formula & space group & case & theory & remark & result \\
\hline
ordered Hf$_{0.5}$Zr$_{0.5}$O$_{2}$ & Pc & Sr–W defect pair (Sr$_{Hf}$–W$_{Hf}$), polar orthorhombic phase, Hf and Zr in alternate (001) planes, charge +1, spin 1/2, about C1 symmetry, nucleus: O with 1 Hf at 2.08 Å, 1 O at 2.08 Å, 1 Zr at 2.10 Å and 1 Sr at 2.32 Å, with the most spin & r²SCAN on HSE06 geometries & this charge is never the stable one; in a test radical the isotropic part was over 25% off the all-electron value & Fermi contact hyperfine coupling a$_{iso}$ of ¹⁷O -85.6 MHz; axial component of the ¹⁷O hyperfine tensor, (A∥ − A$_{iso}$)/2 -91.3 MHz \\
rutile tin dioxide & P4$_{2}$/mnm & Ga–Ga defect pair (Ga$_{Sn}$–Ga$_{Sn}$), in its lowest form at each charge & DD-r²SCAN & the pair may not be bound; not checked against measurements & (-/2-) CTL above the VBM 2.13 eV; pressure coefficient of ε(-1/-2) − E$_{V}$ -1 meV/GPa; pressure derivative of the (-1/-2) level depth below the conduction-band minimum 55 meV/GPa \\
6-atom Mn cluster on the bare TaC(100) surface & - & lowest form found, unreacted with the surface & PBEsol & the same calculation in r2SCAN+rVV10 missed its lab check & energy gain per atom on clustering of isolated adatoms (positive if clustering is favorable) 1.00 eV; detachment energy of one atom to an isolated adatom 1.12 eV; binding energy per atom relative to free atoms (positive = bound) 3.60 eV; dissociation energy into adsorbed 4-atom and 2-atom clusters 0.86 eV; dissociation energy into adsorbed 3-atom and 3-atom clusters 1.99 eV \\
wurtzite GaN & P63mc & Ca on Ga's site next to Ge on Ga's site, charge +1, spin 1/2, about C1 symmetry, nucleus: Ge with 4 N at 1.83 to 1.89 Å, part of the defect, 4.92 Å from the atom with the most spin & HSE06 & the isotropic part lacks core polarization & ⁷³Ge isotropic HF parameter a 0.11 MHz; ⁷³Ge axial hyperfine parameter b (defined by A∥ = a + 2b) -0.02 MHz \\
In$_{2}$O$_{3}$ in the amorphous phase & - & O atom (bonded to 4 In at 2.11 to 2.27 Å), defect-free, quenched sample 7 & r²SCAN with semicore states & such values missed their lab check; a learned potential made the glass; the sign means little, as η is near 1 & ¹⁷O QCC (C_Q) 2.43 MHz \\
electrochemical reduction of [Sn(C$_{2}$O$_{4}$)(OH)$_{3}$(H$_{2}$O)]⁻(aq) to [Sn(C$_{2}$O$_{4}$)(OH)(H$_{2}$O)]⁻(aq) + 2 H$_{2}$O by 2 e⁻ and 2 H⁺ & - & ligand, in any protonation state: oxalate & r²SCAN-D4/SMD//B3LYP-D4 with 12 explicit outer waters & the method's mean absolute error on like measurements is 0.30 V & standard-state reduction potential referenced to SHE 0.05 V \\
the aqueous conversion of [Hg(C10H12N2O8)(H2O)]²⁻ (capped trigonal prismatic, singlet, ligand bound by 2 amine N and 4 carboxyl O) to [Hg(C10H12N2O8)]²⁻ (octahedral, singlet, ligand bound by 2 amine N and 4 carboxyl O) & - & balanced by liquid water; ligand, in any protonation state: ethylenediaminetetraacetate & ωB97M-V/SMD//B3LYP-D4 with 12 explicit outer waters and a learned potential's vibrations & not checked against measurements; unsure by about 10 kJ/mol & standard Gibbs energy change at 25 °C 20.0 kJ mol⁻¹ \\
OH-terminated amorphous SiO$_{2}$ (4.1 OH nm⁻²) & - & Si atom (in CH5OSi; bonded to H, O and C, and to O of the surface) of the adsorbed product of the step O-SiHMe(OEt)* + H2O → O-SiHMe(OH)* + EtOH (earlier: SiHMe(OEt)2 binds at O-H and loses OEt as EtOH), coverage 0.69 per nm² & r²SCAN on r²SCAN+rVV10 geometries & one small patch, and a learned potential made the glass; the surface is metastable, as it has a lower form; the product may have lower forms & Bader charge on Si in the ground state 2.98 e; Bader charge on Si in the core-hole state, including the charge of the hole 2.53 e; change in adsorbate Bader electron population from the ground state to the core-hole state (overestimates electron transfer) 0.23 \\
oxygen interstitial defect in amorphous In-Ga-Zn oxide of metal composition In:Ga:Zn = 1:3:6 & - & at a site where it rests at charge 0 as a peroxide ion, with O bonded to Zn at 1.96 Å, Zn at 1.98 Å, and O bonded to Zn at 2.01 Å, Zn at 2.07 Å, Fermi level at the conduction band minimum, against ½O2 & HISS & a learned potential made the glass; not checked against measurements, and a related check on crystals missed; a single hole may be bound too weakly; one site in one model & charged-state formation energy (q = -1) -0.32 eV \\
α-aluminum oxide & - & Ir-for-Al substitution, charge -3, spin 1/2, about C1 symmetry & HSE06 & this charge is never the stable one & net unpaired spin on all aluminum atoms combined 0.05 electrons; net unpaired spin on all iridium atoms combined 0.69 electrons; net unpaired spin on all oxygen atoms combined 0.26 electrons \\
vacant Ge site near the boundary between HfO$_{2}$ and a Ge(001) substrate & - & 4.7 Å into the Ge from interface 1, the upper (001) face of Ge against HfO2, at a site bonded to 4 Ge & HSE06 & one site in one model; not converged with the cell's size; this method missed its lab check & vertical CTL (-1 → -2) referenced to the Ge VBM 0.30 eV; E$_{relax}$ after vertical transition (-1 → -2) 0.13 eV; vertical CTL (-2 → -1) referenced to the Ge VBM 0.07 eV; E$_{relax}$ after vertical transition (-2 → -1) 0.10 eV; mass-weighted distortion ΔQ (-1/-2) 2.7 amu^½ Å \\
NH$_{2}$ on the W-ended clean WC(0001) slab & - & coverage 1.14 per nm², intact & r²SCAN+rVV10 & at best metastable, as a reacted form is lower in r2SCAN+rVV10 & adsorbate charge state from Bader charge analysis (net charge, electron gain negative) -0.59 e; ΔΦ -0.66 eV; adsorbate spin magnetic moment from Hirshfeld partitioning (absolute value) 0.00 μ_B \\
RuCp2 adsorbed on a free monolayer of MoSe2 & - & coverage 0.66 per nm², intact & r²SCAN+rVV10 & - & surface deformation energy 0.00 eV; energy cost of distorting the adsorbate from its free geometry to its adsorbed geometry 0.00 eV; interaction term of the adsorption energy, with adsorbate and surface in their deformed geometries -0.47 eV; nonlocal correlation contribution to the adsorption energy (dispersion) -0.39 eV \\
amorphous In-Zn oxide (In:Zn = 5:1) & - & O atom (bonded to 2 In and 1 Zn; 2.65 Å from the defect) at an O vacancy holding two H (charge +2; as one H on metal and a hydroxyl; the missing O was bonded to 3 In; nearest metals In at 2.0 Å, In at 2.3 Å, In at 2.7 Å, Zn at 2.8 Å and In at 3.5 Å) & r2SCAN & not checked against measurements; a learned potential made the glass; without the cell's charged background, about 0.2 eV higher per unit of positive charge; with the core hole its sign may differ & O 1s binding energy shift in the initial-state approximation, relative to the O mean in the pristine film 0.06 eV; defect-induced initial-state shift in the O 1s binding energy of the same atom 0.75 eV \\
amorphous indium gallium zinc oxide with an atomic ratio of In:Ga:Zn = 1:2:1 & - & O atom (bonded to 2 Ga and 1 Zn; 3.17 Å from the defect) at an O vacancy with one H 3.5 Å away (charge -1; as H on metal; the missing O was bonded to 1 In and 2 Ga; the metals nearest to the vacant site are In at 1.5 Å, Ga at 1.7 Å, In at 2.6 Å, Ga at 2.9 Å and Ga at 3.2 Å) & LAK on r²SCAN geometries & such values missed their lab check; a learned potential made the glass; metals trap two of the electrons, and in HSE06 such forms are almost never as stable as charge +1 & ¹⁷O QCC (C_Q) 3.43 MHz \\
a 6-layer stack of MoS2 in AbA BcB CaC BcB CaC AbA stacking & - & sites lettered from the bottom, anions in capitals & optB86b-vdW & not checked against measurements & unit-cell parameter frozen at the single-layer value 3.161 Å; Δφ (electrostatic potential in vacuum, above minus below) -178.0 mV; vertical 2D polarization (up is positive) -1.576 pC/m \\
3C-gallium phosphide & - & Ir-for-Ga substitution, in its lowest form at each charge & r2SCAN & the spin is unsure; not checked against measurements & V$_{rel}$ (q = 0) -4.7 Å3; minimum dE_f/dε over defect orientations for biaxial tensile strain in the (001) plane, charge state 0 -49 meV/%; upper bound over defect orientations of the formation energy change per unit tensile biaxial strain in the (001) plane, defect charge 0 69 meV/%; strain derivative of the defect formation energy for uniaxial stress along [110] (tensile strain positive), charge state 0, minimum over defect orientations -91 meV/%; dE_f/dε for uniaxial stress ∥ [110] (ε > 0 in tension, q = 0, max. over orientations) 43 meV/% \\
O_i close to the Si(001)–SiO$_{2}$ boundary & - & 0.4 Å into the Si from interface 1, bonded to 2 Si at charge +2, bonded to 2 Si at charge -2, Fermi level at the VBM of Si, against O2 molecules & HSE06 & one site in one model; includes a wider rearrangement of the stack; the defect moves or rebonds away from this site; its depth differs with its charge; not checked against measurements & ΔH$_{f}$ (q = +2) -1.03 eV; ΔH$_{f}$ (q = +1) -1.13 eV \\
diamond cubic Si & Fd-3m & Ga on Si's site next to Se on Si's site, charge 0, spin 1/2, about C3v symmetry, nucleus: Ga with 3 Si at 2.38 Å and 1 Se at 2.63 Å, part of the defect, 4.11 Å from the atom with the most spin & HSE06 & probably depends on the cell's size; the isotropic part lacks core polarization & ⁶⁹Ga A-tensor eigenvalue of least magnitude 1.39 MHz; ⁶⁹Ga A-tensor eigenvalue of intermediate magnitude 1.39 MHz; ⁶⁹Ga principal hyperfine coupling constant (largest in magnitude) 18.9 MHz \\
N adatom on bare GaAs(110) & - & - & PBEsol & not checked against measurements; the adatom is metastable, as it's lower once it enters or rearranges the surface & adsorption energy relative to the free atom (negative = bound) -3.308 eV \\
rock salt magnesium oxide & - & Re-for-Mg substitution, charge +2, 3 unpaired electrons, no free-carrier scattering & PBEsol (partly with r²SCAN force constants) + T-matrix and Boltzmann transport & the same calculation in r2SCAN missed its lab check on dopants that give free carriers; the defect's scattering is probably a little low; leaves out scattering by the defect's spin or reorientation & κ$_{L}$ at room temperature with 1 × 10¹⁷ defects/cm³ 54.2 W/m·K; lattice thermal conductivity κ$_{L}$ (300 K, 1e18 defects/cm³) 53.8 W/m·K; phononic thermal conductivity at room temperature with 1 × 10¹⁹ defects per cubic centimetre 50.6 W/m·K; phononic thermal conductivity at room temperature with 1 × 10²⁰ defects per cubic centimeter 35.7 W/m·K; lattice thermal conductivity at room temperature for a defect concentration of 1 × 10²¹ cm⁻³ 13.1 W/m·K \\
hexagonal boron nitride & - & C–vacancy defect pair (C$_{N}$–V$_{B}$), at the measured lattice, charge -1, spin 1/2, about C1 symmetry & PBEsol on HSE06 geometries & a lower, rearranged state exists & net unpaired spin on all boron atoms combined 0.22 electrons; net unpaired spin on all carbon atoms combined 0.53 electrons; net unpaired spin on all nitrogen atoms combined 0.25 electrons \\
In diffusion along the Σ11 (113)[1-10] symmetric tilt grain boundary in fcc Rh & - & - & r2SCAN & this method missed its lab check & activation energy for migration of the In–vacancy pair on Rh sites along [1$\bar{1}$0] 1.47 eV; activation energy for migration of the In–vacancy pair on Rh sites along [33$\bar{2}$] 2.19 eV \\
near-interface V_Al in a pseudomorphic Al$_{0.5}$Ga$_{0.5}$N/GaN(0001) heterostructure & - & 3.5 Å into the Al0.5Ga0.5N from interface 2, the N face, (000-1), of GaN against Al0.5Ga0.5N, at a site bonded to 4 N & HSE06 & one site in one model; the defect moves or rebonds away from this site; not converged with the cell's size; this method missed its lab check; includes rebonding & mass-weighted distortion ΔQ (+3/0) 11.4 amu^½ Å \\
amorphous Ga2O3 & - & O atom (bonded to 3 Ga; to 2 Ga without the defect; 3.09 Å from the defect) at interstitial H (charge -1; as a hydroxyl; nearest metals Ga at 2.4 Å, Ga at 2.5 Å, Ga at 2.8 Å, Ga at 3.0 Å and Ga at 3.0 Å) & HSE06 on r²SCAN geometries & such values missed their lab check; a learned potential made the glass; metals trap two of the electrons; includes a lasting rearrangement of the glass & ¹⁷O QCC (C_Q) 6.52 MHz \\
hafnon (hafnium silicate) & - & Ni-for-Hf substitution, charge -2, spin 1, about C2v symmetry, nucleus: Ni with 6 O at 2.07 to 2.20 Å, part of the defect and with the most spin & DD-PBE0 on HSE06 geometries & not checked against measurements & C$_{Q}$(⁶¹Ni) -14.0 MHz \\
monoclinic zirconium dioxide & - & Ag-for-Zr substitution, net spin 0 μB at charge +1 and 1 μB at charge 0 & HSE06 & the same atoms are lower as another defect; the spin is unsure; one charge is never the lowest (negative U); the carrier changes its orbital on the way; one vibration describes it poorly; from an extrapolated curve; such barriers missed their lab check, and real ones can be far lower & classical electron-capture energy barrier from the crossing of the configuration-coordinate curves, initial charge +1 0.00 eV \\
amorphous indium gallium zinc oxide with an atomic ratio of In:Ga:Zn = 5:1:6 & - & O atom (bonded to 4 In; to 3 In and 1 Zn without the defect; 3.39 Å from the defect) at an O vacancy with one H 2.5 Å away (charge -1; as H on metal; the missing O was bonded to 2 In and 2 Zn; the metals nearest to the vacant site are In at 1.6 Å, In at 1.9 Å, In at 2.5 Å, Zn at 2.5 Å and Zn at 2.8 Å) & r2SCAN & not checked against measurements; a learned potential made the glass; it may ionize in a larger cell; metals trap two of the electrons, and in HSE06 such forms are almost never as stable as charge +1; includes a lasting rearrangement of the glass; without the cell's charged background, about 0.2 eV higher per unit of positive charge; with the core hole its sign may differ & O 1s binding energy shift in the initial-state approximation, relative to the O mean in the pristine film -0.28 eV; defect-induced initial-state shift in the O 1s binding energy of the same atom -0.28 eV \\
silicon- and cerium-codoped HfO$_{2}$, space group Pbcn (No. 60), cation-site fractions 6.25% Si and 6.25% Ce & - & stress-free, one quasi-random Hf28Si2Ce2O64 cell & r²SCAN+rVV10 & - & Q$_{Bader}$(Si), mean 3.30 e; Q$_{Bader}$(Hf), mean 2.73 e; Q$_{Bader}$(Ce), mean 2.44 e; Q$_{Bader}$(O), mean -1.38 e \\
monolayer GaSe-type AlTe on a polar monolayer of α-In2Se3-type In2S3 & - & 1×1 on 1×1 cells, the polar layer strained to fit, the polar layer's dipole towards GaSe-type AlTe, which lies on its fourfold side & rev-vdW-DF2 & not checked against measurements & valence band edge E$_{v}$ relative to the vacuum above the top surface -5.445 eV; conduction band minimum relative to the top vacuum level -4.661 eV \\
zinc blende Si$_{0.5}$Ge$_{0.5}$ & F$\bar{4}$3m & Co-for-Si substitution, an ordered alloy, charge 0, spin 1/2, about C3v symmetry, nucleus: Si with 4 Ge at 2.39 to 2.40 Å, 3.92 Å from the atom with the most spin, mean of 3 alike & r²SCAN on HSE06 geometries & may be spin-contaminated; the isotropic part lacks core polarization & Fermi-contact hyperfine coupling a for silicon-29 -5.47 MHz; ²⁹Si anisotropic hyperfine parameter b (with A∥ = a + 2b) 0.28 MHz \\
GeH(GeH$_{3}$)$_{2}$-GeH$_{3}$ as a germanium cluster model, Ge-Ge bond oxidized by CH3CO3H(aq) with HF(aq) & - & 3 further explicit waters, etchant at 1 mol/L, its parts already together, one-step oxidation & ωB97M-V/C-PCM//B3LYP-D4 & this method missed its lab check; B3LYP-D4 and ωB97M-V disagree, so the saddle may be misplaced; probably too high, as this functional overestimates saddles with a long O-O bond; ωB97M-V's barriers for Ge and SiGe are far above those from measured etch rates & Gibbs energy of activation at 25 °C taken as the largest increase from the reactants or any preceding minimum 159.6 kJ mol⁻¹; common logarithm of the transition-state theory (TST) rate per bond per second with 1 molar pre-associated etchant at 25 °C -15.2 \\